1. CdCl2-type cobalt dichloride, freestanding sheet, number of layers: 5: rVV10 mean NN distance 2.455 angstrom, thickness excluding van der Waals radii 25.46 angstrom, mean spacing of neighbouring layers 5.694 angstrom
2. 2H-WS2 (P63/mmc), sheet, 4 layers: rev-vdW-DF2 mean NN distance 2.416 angstrom, thickness excluding van der Waals radii 21.80 angstrom, mean spacing of neighbouring layers 6.216 angstrom
3. corundum vanadium trioxide, (0001)-oriented surface, thickness t = 9.5 Å: GGA-PBEsol mean NN distance 1.875 angstrom, height difference between the highest and lowest nuclei in the film 8.267 angstrom, minimum atomic pair distance r_min 1.764 angstrom
4. Fe₂CoNi (Cmcm), (001)-oriented surface, thickness t = 6.1 Å: GGA-PBEsol mean NN distance 2.380 angstrom, height difference between the highest and lowest nuclei in the film 4.132 angstrom, minimum atomic pair distance r_min 2.314 angstrom
5. Mg3Br5Cl, sheet: GGA-PBEsol mean NN distance 2.596 angstrom, thickness excluding van der Waals radii 3.033 angstrom, unit-cell parameter a 6.545 angstrom, average nearest-neighbor distance around Cl (CN = 3) 2.518 angstrom, average nearest-neighbor distance around Br (CN = 3) 2.662 angstrom
6. SnCuO2 (P4mm), sheet, 2 layers: PBE+D3(BJ) mean NN distance 2.025 angstrom, thickness excluding van der Waals radii 5.893 angstrom, mean spacing of neighbouring layers 4.339 angstrom
7. ordered CoGe₀.₅Si₀.₅ (P2₁), (001)-oriented surface, thickness t = 9.0 Å: GGA-PBEsol mean NN distance 2.274 angstrom, height difference between the highest and lowest nuclei in the film 8.272 angstrom, minimum atomic pair distance r_min 2.200 angstrom
8. VMoN₂ (P6₃/mmc), (112̄0)-oriented surface, thickness t = 5.6 Å: LDA mean NN distance 1.960 angstrom, height difference between the highest and lowest nuclei in the film 3.998 angstrom, minimum atomic pair distance r_min 1.905 angstrom